Computed values

Q: What does HSE06 hybrid DFT give for an C atom in an interstitial position near the boundary between nitrided SiO2 and 4H-SiC polar faces (5.6 Å into the amorphous SiO2 from interface 2, the C face, (000-1), of 4H-SiC against nitrided SiO2, bonded to 2 O + 1 Si at charge +2, bonded to 1 O + 2 Si at charge -2, Fermi level at the VBM of 4H-SiC, against graphite) (remark: one site in one model; includes a wider rearrangement of the stack; its rebonding leaves an atom further out short of a bond; involves a charge that breaks a bond of the interface's own; the defect moves or rebonds away from this site; not converged with the cell's size; not checked against measurements)?
A: The formation energy, charge state -1 is 6.92 eV.

Q: What does RPBE//rev-vdW-DF2 give for Zr(CH3O)(MeCp)(CH3) adsorbed on Si-terminated ZrSi2(021) (axes c < a < b) (remark: the same calculation in rev-vdW-DF2 missed its lab check)?
A: The formation energy w.r.t. Zr(s) + CH4(g) + H2O(g) + H2(g) is 6.58 eV.

Task: estimate the HSE06 hybrid DFT result for substitutional indium (In_Hf) near the interface in an amorphous HfO2-on-InGaZnO4 stack, both layers amorphous (d = 2.1 Å from interface 1 (a-HfO2 side), 7-coordinated by O, E_F = E_V of a-InGaZnO4, reservoirs tetragonal In and hcp Hf) (remark: one site in one model; a hybrid's energy for a metal is a doubtful reference; not checked against measurements).
Answer: formation energy, charge state +1 5.79 eV, formation energy, charge state 0 7.77 eV and formation energy, charge state -1 9.09 eV

Task: estimate the HISS result for interstitial F in amorphous In-Ga-Zn oxide (In:Ga:Zn = 4:1:1) (at a site where it rests at charge -1 as a fluoride ion, with F bonded to In at 2.15 Å, In at 2.16 Å, Zn at 2.48 Å, Fermi level at the conduction band minimum, against ½F2) (remark: a learned potential made the glass; not checked against measurements; one site in one model; includes a lasting rearrangement of the glass).
Answer: formation energy of the defect in the -1 charge state -3.94 eV

Task: estimate the RPBE//rev-vdW-DF2 result for CH2OH on Ir(111) with 2.9 preadsorbed CH2CHCH2 per nm² (surface cell area 1.03 nm²) (remark: the same calculation in rev-vdW-DF2 missed its lab check on clean surfaces).
Answer: formation energy w.r.t. CH4(g) + H2O(g) + H2(g) 2.31 eV and change in adsorption energy relative to the clean surface (positive = weaker binding) 0.70 eV

Task: estimate the RPBE//rev-vdW-DF2 result for SiH3/Mo(110) with 1.7 acac nm⁻² preadsorbed (1.75 nm² cell, acac: acetylacetonate) (remark: the same calculation in rev-vdW-DF2 missed its lab check on clean surfaces; an adsorbed state may be short-lived; the search may have missed a lower arrangement of the layer).
Answer: ΔE_form (ref. SiH4(g) and H2(g)) -1.52 eV

Q: What does HISS give for an interstitial H defect in the near-interface region of an amorphous Al2O3/monolayer MoS2 stack (1.0 Å into the amorphous Al2O3 from interface 1, bonded to 1 O at charge +1, bonded to 1 S at charge -1, Fermi level at the VBM of monolayer MoS2, against H2 molecules) (remark: one site in one model; not converged with the cell's size; not checked against measurements)?
A: The formation energy, charge state +1 is -2.41 eV.

Q: What does HISS give for an interstitial H defect in the near-interface region of an amorphous HfO2/monolayer WS2 stack (6.0 Å into the amorphous HfO2 from interface 1, bonded to 1 O at charge +1, bonded to 2 Hf at charge -1, Fermi level at the VBM of monolayer WS2, against H2 molecules) (remark: one site in one model; not checked against measurements)?
A: The formation energy, charge state 0 is 2.60 eV and the formation energy, charge state -1 is 3.63 eV.

Task: estimate the RPBE//rev-vdW-DF2 result for CO-precovered (3.6 nm⁻²), Si-terminated CoSi2(111) with adsorbed SiH2I (surface cell area 1.12 nm²) (remark: the same calculation in rev-vdW-DF2 missed its lab check on clean surfaces).
Answer: formation energy w.r.t. SiH4(g) + HI(g) + H2(g) -0.57 eV and change in adsorption energy relative to the clean surface (positive = weaker binding) 0.51 eV

Task: estimate the rev-vdW-DF2 result for Al(CH3CH(CH2)CH3)(iPr-amd) adsorbed on Al/Cu-terminated η2-CuAl(001) (axes b < c < a) (iPr-amd: N,N'-diisopropylacetamidinate) (remark: this method missed its lab check).
Answer: formation energy w.r.t. Al(s) + CH4(g) + NH3(g) + H2(g) 6.35 eV

Q: What does HISS give for the F dopant at the O site of amorphous In-Ga-O with cation ratio In:Ga = 3:1 (for E_F at the conduction band minimum and ½F2 and ½O2 reservoirs, at the oxygen site formerly bound to gallium at 1.89 and 1.98 Å and indium at 2.15 and 2.45 Å) (remark: a learned potential made the glass; not checked against measurements; one site in one model; includes a lasting rearrangement of the glass)?
A: The formation energy of the defect in the +1 charge state is -0.58 eV.

Q: What does HSE06 hybrid DFT give for the O-site N dopant in amorphous InGaZnO (In/Ga/Zn = 1/1/4) (on the site of the oxygen atom that had bonds of 1.83, 1.98 and 2.05 Å to Ga, Zn and In, E_F at the bottom of the conduction band, with respect to ½N2 and ½O2) (remark: a learned potential made the glass; not checked against measurements, and a related check on crystals missed; one site in one model; includes a lasting rearrangement of the glass)?
A: The formation energy of the defect in the +1 charge state is 4.93 eV.

Task: estimate the rev-vdW-DF2 result for ZrHCpCl2 adsorbed on Al-terminated D023-ZrAl3(110) (remark: this method missed its lab check).
Answer: formation energy w.r.t. Zr(s) + CH4(g) + HCl(g) + H2(g) -0.38 eV

Q: What does RPBE//rev-vdW-DF2 give for N adatom on Ru(0001) precovered with 4.9 C2H5 per nm² (surface cell area 1.02 nm²) (remark: the same calculation in rev-vdW-DF2 missed its lab check on clean surfaces; the layer has a lower arrangement that the search missed; the search may have missed a lower arrangement of the layer)?
A: The ΔE_form (ref. NH3(g) and H2(g)) is 0.25 eV and the change in adsorption energy relative to the clean surface (positive = weaker binding) is 0.19 eV.

Task: estimate the RPBE//rev-vdW-DF2 result for an adsorbed H atom on the Al-terminated Al3Ta(110) surface precovered with 3.6 N(CH3)2/nm² (surface cell area 1.4 nm²) (remark: the same calculation in rev-vdW-DF2 missed its lab check on clean surfaces).
Answer: formation energy referenced to gas-phase H2 -0.16 eV and change in adsorption energy relative to the clean surface (positive = weaker binding) -0.31 eV

Task: estimate the HISS result for an interstitial H defect in the near-interface region of an amorphous HfO2/monolayer WSe2 stack (5.6 Å into the amorphous HfO2 from interface 2, bonded to 1 O at charge +1, bonded to 3 Hf at charge -1, Fermi level at the VBM of monolayer WSe2, against H2 molecules) (remark: one site in one model; not checked against measurements).
Answer: formation energy, charge state +1 -1.00 eV, formation energy, charge state 0 2.65 eV and formation energy, charge state -1 2.52 eV